DFT results

Sr<sub>6</sub>ZrO<sub>8</sub> (Fm-3m, No. 225) | DFT-PBEsol | formation energy -2.99 eV per atom
Fe<sub>3</sub>PtNi<sub>2</sub> (Cmmm, No. 65) | MACE-MPA-0 (machine-learned potential) | formation energy -0.11 eV per atom